HfO₂/SiO₂/strained-Si₀.₇₅Ge₀.₂₅(001) stack (Si in-plane lattice parameter), interstitial H (charge +1; 6.6 Å into the Si0.75Ge0.25 from the Si0.75Ge0.25/SiO2 interface at the channel's lower face; nearest its centre are H at 0.0 Å, Si at 1.6 Å and Si at 1.6 Å) in a stack
functional: PBEsol on HSE06 geometries
remark: atoms' shifts narrowly missed their lab check; one small model of the interface; the alloy is an ordered stand-in
initial-state Ge 2p binding-energy shift caused by the defect (one atom 3.7 Å from the defect's centre): 0.24 eV
initial-state Si 2p binding-energy shift caused by the defect (one atom 3.7 Å from the defect's centre): 0.25 eV
initial-state Si 2p binding-energy shift caused by the defect (mean over 2 atoms 3.9 Å from the defect's centre): 0.24 eV
initial-state Si 2p binding-energy shift caused by the defect (one atom 4.0 Å from the defect's centre): 0.24 eV
initial-state Ge 2p binding-energy shift caused by the defect (one atom 4.0 Å from the defect's centre): 0.25 eV
initial-state Ge 2p binding-energy shift caused by the defect (one atom 4.2 Å from the defect's centre): 0.22 eV